r2SCAN50 predicts that Na<sub>4</sub>AuH<sub>3</sub> [Fmmm, no. 69] has a calculated VBM–CBM gap of 3.8 eV.
r2SCAN-L gives Mg2HfTiN4 [P-1] (P2/m order) (remark: doubtful: the cells may differ in a second way, such as a distortion that only some of them made, so their differences needn't come from the stated change) a calculated VBM–CBM gap of 0.8 eV.
r2SCAN+D4 predicts that Sb<sub>4</sub>O<sub>2</sub>S<sub>2</sub>TeSe [P-1, no. 2] (P-1 ordered phase, 67% dissimilar pairs) has a calculated VBM–CBM gap of 0.9 eV.
HSE gives Sc<sub>6</sub>AlGaO [P4<sub>2</sub>/mmc, no. 131] a calculated VBM–CBM gap of 0.0 eV.
HSE gives Hf<sub>4</sub>FeCuP<sub>2</sub> [Pm, no. 6] a calculated VBM–CBM gap of 0.0 eV.
RS-DDH predicts that RbIBr<sub>6</sub> [P-1, no. 2] has a calculated VBM–CBM gap of 3.3 eV.
GGA-PBEsol predicts that stannite SnHgCu2Te4 (+2.4% strain along the [001] axis, no transverse cell relaxation) has a calculated VBM–CBM gap of 0.0 eV.
r²SCAN gives NiIn<sub>4</sub> [I4/mmm, no. 139] a calculated VBM–CBM gap of 0.0 eV.
AM05 gives YPt<sub>2</sub>Pb [P6<sub>3</sub>/mmc, no. 194] a calculated VBM–CBM gap of 0.0 eV.
LDA gives chromium monoselenide (CrSe) [Cmcm, no. 63] a calculated VBM–CBM gap of 0.0 eV.
r2SCAN+rVV10 predicts that W<sub>3</sub>ZrS<sub>6</sub>Te<sub>2</sub> [Imm2, no. 44] (uniaxial [001] strain of -2%) has a calculated VBM–CBM gap of 0.0 eV.
GGA-PBEsol gives La6UO12 [R-3] (+1.5% biaxial strain in the (0001) plane) a calculated VBM–CBM gap of 2.0 eV.